PbGe₅Se₆ in P6̄2m, no. 189
functional: PET-OMat-S (machine-learned potential)
Debye temperature derived from elastic moduli: 195.7 K

Ti₅VRh₆ in Immm, no. 71
functional: PBEsol
Debye temperature derived from elastic moduli: 410.4 K

PtAgGa₂ in Pmc2₁, no. 26
functional: PBEsol
Debye temperature derived from elastic moduli: 249.7 K

Ti3VRh4 in I4/mmm
functional: MACE-MPA-0 (machine-learned potential)
Debye temperature derived from elastic moduli: 343.4 K